When one impact of a neutral 25 eV He atom on bare W(100) surface (target at 0 K, bombarded at normal incidence, line of incidence 0.53 Å from W in the surface plane and 1.73 Å from W 1.5 Å beneath it, depth zero at the highest host atom, negative on the vacuum side) is calculated with r2SCAN molecular dynamics (remark: one trajectory, not a mean), the instantaneous penetration depth of the projectile at 0.4 fs is -3.47 Å, the instantaneous penetration depth of the projectile at 2.2 fs is -2.82 Å, the instantaneous penetration depth of the projectile at 4.1 fs is -2.17 Å, the instantaneous penetration depth of the projectile at 6 fs is -1.52 Å, the instantaneous penetration depth of the projectile at 8.5 fs is -0.84 Å and the instantaneous penetration depth of the projectile at 11.1 fs is -0.91 Å.